Task: estimate the HSE06 ΔSCF on r²SCAN+rVV10 geometries result for a surface Al atom (bonded to 3 O, and to Cl of the adsorbate; 0.3 Å below the adsorbate-free surface's top heavy atom) beside intact adsorbed SiH2Cl2 on bare amorphous Al2O3 (coverage 0.90 per nm²) (remark: its lab check passed, but had no case like this; one small patch, and a learned potential made the glass; its calibration, in a metal, may not carry over; at best metastable, as a reacted form is lower).
Answer: Al 2p3/2 BE (vs. E_vac of the adsorbate-free surface, one-point calibration to experiment) 79.67 eV